r²SCAN predicts that CuCd2GaSe4 [I-42m, no. 121] has a lattice thermal conductivity along the most conductive direction at 300 K (BTE, r2SCAN) of 3.81 W m-1 K-1.
r²SCAN gives K2HgSnTe4 [I-42m] a net spin moment of 0.00 Bohr magnetons per atom.
r²SCAN gives Hg2In2S [R-3m, no. 166] a mean atomic volume of 24.8 Å³ per atom.
linear response in r2SCAN predicts that SrCaSi4 [I-4m2, no. 119] (spin-orbit: if heavy) has a λ of 0.39.
r²SCAN gives the (001) surface plane of YCo9Si2 [I41/amd, no. 141] a specific surface energy of 2.26 J m⁻².
HSE06 predicts that CuGeAsSe [Pmn21, no. 31] has a computed min. direct gap of 0.09 eV, a computed fundamental gap including spin–orbit effects of 0.00 eV, a density of 5.49 g/cm³ and an energy above the convex hull of competing phases of 9 meV/atom.
r2SCAN+rVV10 predicts that the (010) surface of BiNbO4 [Pbcn] has a specific surface energy of 0.60 J m⁻².
PBEsol predicts that HoNiCu4 [P-6m2, no. 187] (wavelength: 555, thickness: 200) has a CIELAB b* of 4, a C* (CIE L*C*h) of 5, a solar absorptivity of a planar surface of 31 %, a luminous transmittance in daylight (200 nm film) of 0.00 %, a photon-energy span of the hyperbolic band of 0.00 eV and a ΔR between polarizations at 555 nm of 5 points.